compound & space group & theory & calculated electronic band gap [eV] & experiment \\
\hline
zinc titanium nitride ZnTiN2 & No. 122 & HSE06 hybrid DFT & 2.74 & - \\
niobium osmium germanide Nb4OsGe3 & No. 140 & r2SCAN meta-GGA & 0.00 & - \\
GeTe & No. 36 & HSE06 with spin-orbit coupling & 0.90 & GeTe (R3m): optical gap = 0.8 eV (crystalline, approximate absorption edge, probably Burstein-shifted above the true gap) \\
chalcopyrite GeMgP2 & - & HSE06 hybrid DFT & 2.07 & GeMgP2 (sphalerite, F-43m): band gap = 2.0 eV \\
lead zirconium titanium oxide Pb2ZrTiO6 & No. 107 & HSE06 hybrid DFT & 3.40 & - \\
lanthanum copper aluminum telluride LaCu2AlTe4 & No. 121 & HSE06+D3 & 0.33 & - \\
ClCu2S & No. 31 & r2SCAN meta-GGA & 0.00 & - \\
AgBr6CuHgZn & No. 5 & r2SCAN+rVV10 & 1.01 & - \\